DFT results

BInPSb [P3m1], (11-20) surface plane, 3.9 Å film / GGA-PBEsol / surface energy 0.5 J/m^2
Ni-Au-Sn compound NiAuSn8 [C222], (010) surface plane, 11.4 Å film / r2SCAN meta-GGA (remark: doubtful: it includes the strain energy of another functional's geometry) / surface energy 0.4 J/m^2
WGeSi [P4/mmm], (110) surface, 6.9 Å film / GGA-PBEsol / surface energy 2.2 J/m^2
MgAgAs-type AuLuSn, (110) surface plane, 11.8 Å film / PET-OMAD-S (machine-learned potential) / surface energy 1.2 J/m^2
hafnium niobium nitride (Hf3NbN4) [C2/m], (100) surface plane, 15.5 Å film / PET-OMAD-S (machine-learned potential) / surface energy 2.4 J/m^2
Mg-Cu-Al compound MgCuAl2 [Cmcm], (001) surface plane, 7.1 Å film / r2SCAN meta-GGA (remark: doubtful: it includes the strain energy of another functional's geometry) / surface energy 1.6 J/m^2
alpha-quartz germanium(IV) oxide [P3221], (0001) surface plane, 9.5 Å film / GGA-PBE (remark: doubtful: it includes the strain energy of another functional's geometry) / surface energy 0.7 J/m^2
scandium aluminum nitride (Sc3Al2N5) [C2/m], (100) surface plane, 4.4 Å film / MACE-MPA-0 (machine-learned potential) / surface energy 2.6 J/m^2